## HfTi3 (space group P6/mmm)
the RPA on formation and cohesion (on r2SCAN's orbitals) results
cohesive energy E_coh from ACFDT-RPA: 5.01 eV atom⁻¹

## hexagonal MnNiGe (space group P63/mmc)
the RPA on formation and cohesion (on r2SCAN's orbitals) results
cohesive energy E_coh from ACFDT-RPA: 3.83 eV atom⁻¹